clean platinum (111) surface, reaction C5H14NSi* + H2O → SiMe3(NMe2) + OH* at a full inhibitor layer of (dimethylamino)trimethylsilane (bound by SiMe3(NMe2) → SiC5H14N* + ½ H2; 1.8 per nm²), 1.67 nm² surface unit cell / r²SCAN+rVV10 / d_TS(H–C) of the bond formed in the reaction 1.30 Å / O–H separation at the saddle point for the bond that breaks 1.39 Å / C–Pt separation at the saddle point for the bond that breaks 2.33 Å / N–Pt separation at the saddle point for the bond that breaks 2.28 Å / lower bound on the magnitude of the imaginary vibrational frequency at the transition state 1190 1/cm / zero-point energy correction to the transition-state energy relative to the separated reactants -0.06 eV
gaseous NbO(OMe)2, name: dimethoxooxoniobium / binary-encounter-Bethe (BEB) theory on Hartree-Fock orbitals with an ωB97M-V threshold (remark: not checked against measurements; Hartree-Fock's electronic state may differ from DFT's) / total electron ionization cross section at 50 eV 12.4 Å² / total electron ionization cross section at 70 eV 13.6 Å² / total electron ionization cross section at 100 eV 13.8 Å² / total electron ionization cross section at 200 eV 11.5 Å² / total electron ionization cross section at 500 eV 7.06 Å² / total electron ionization cross section at 1000 eV 4.36 Å²
isolated neutral Mn–Tc diatomic system, lowest electronic state found, unrestricted calculation / scalar-relativistic r²SCAN / ⟨S^2⟩ at 2 Å separation 4.73
F/NH-terminated β-Si₃N₄(0001) (6.0 F/nm², 6.0 NH/nm²), ligand transfer F* + HCl → Cl* + HF, which hands Cl to a top Si atom (originally bonded to 3 N and 1 F), surface unit cell of 1.50 nm² / ωB97M-V//r²SCAN+rVV10 with a CCSD(T) cluster correction (remark: r2SCAN+rVV10 missed its lab check on barriers) / activation energy E_a, referenced to the adsorbed state 2.41 eV / saddle-point energy relative to the separated reactants 2.15 eV / reverse barrier height referenced to the adsorbed products 1.71 eV / overall barrier including desorption (largest rise from any state to a later one) 2.41 eV
gas-phase ligand exchange between RhCl(CO)₂ and AlH₃ to form RhH(CO)₂ and AlH₂Cl / r²SCAN-D4//ωB97X-D3(BJ) (remark: not checked against measurements) / enthalpy of reaction at 298 K -71.1 kJ/mol
gas-phase dissociation GeCl2(NEtMe) → GeCl2 + NEtMe / B2GP-PLYP-D3(BJ)//ωB97X-D3(BJ) (remark: not checked against measurements) / bond dissociation energy (BDE) at 0 K 1.29 eV
3C-SiC (F-43m), Gd on C's site, charge +3, Gd relaxed off the site / hybrid DFT (HSE06) (remark: from a small supercell, whose images affect the defect strongly) / length of each of the 2 shortest Gd–Si contacts, counting neighbors of Gd and of its unrelaxed position 2.41 Å / spring constant for stretching between gadolinium and each of the 2 closest silicon atoms adjacent to it or to its initial position 15.8 eV/Å² / length of each of the 4 shortest Gd–C contacts, counting neighbors of Gd and of its unrelaxed position 2.52 Å / spring constant for stretching between gadolinium and each of the 4 closest carbon atoms adjacent to it or to its initial position 3.4 eV/Å² / interatomic distance between Gd and the 3rd through 4th nearest of the silicon atoms neighboring it or its unrelaxed position 2.78 Å / Gd–Si bond-stretching force constant (3rd to 4th closest Si atoms among the neighbours of Gd and of its original site) 7.0 eV/Å²
bare Mo(110), MoCl5 adsorbed on a full inhibitor layer of diethyl disulfide (bound by Et2S2 → 2 C2H5S*; 2.6 per nm²), 1.54 nm² cell / r²SCAN+rVV10 (remark: the adsorbed precursor is ionized, so this holds only at about one per cell) / minimum Cl(molecule)–H(inhibitor) distance 2.47 Å / vertical position of the precursor's Mo atom relative to the topmost non-hydrogen atom of the unperturbed layer, positive above 1.4 Å / adsorbate net charge from Bader analysis -0.89 e
the gas-phase dissociative ionization e⁻ + MgHEt → MgEt + H⁺ + 2 e⁻ / PBE0-D3(BJ)//ωB97X-D3(BJ) (remark: not checked against measurements) / 0 K thermochemical limit for the reaction 16.36 eV
amorphous In-Ga-Zn oxide (In:Ga:Zn = 4:2:3), In atom (bonded to 6 O; 3.59 Å from the defect) at an O vacancy (charge +2; the missing O was bonded to 1 In, 1 Ga and 1 Zn; nearest metals Zn at 2.0 Å, Ga at 2.5 Å, In at 2.5 Å, Zn at 3.2 Å and Ga at 3.6 Å) / HSE06 on r²SCAN geometries (remark: such values missed their lab check, which had only other elements; a learned potential made the glass) / indium-115 quadrupolar coupling C_Q -215 MHz
structurally distorted (100)-oriented cubic TaN with a bare surface, surface Ta atom (bonded to 5 N, and to O of the adsorbate; 0.5 Å below the adsorbate-free surface's top heavy atom) beside reacted H2O (split into OH (on Ta) and H (on N)), coverage = 0.65/nm2 / PBEsol ΔSCF on r²SCAN+rVV10 geometries (remark: its lab check passed, but had no case like this; the thin slab distorts; the surface is metastable, as it has a lower form; the slab is probably too thin, so it may be 0.4 eV off; other products may be lower) / Ta 4f7/2 binding energy shift relative to the substrate peak 0.34 eV
PH₃ on Si-terminated tetragonal MoSi₂(112) / r²SCAN+rVV10//rev-vdW-DF2 (remark: the same calculation in rev-vdW-DF2 missed its lab check) / chemisorption or physisorption energy (negative if bound) -0.75 eV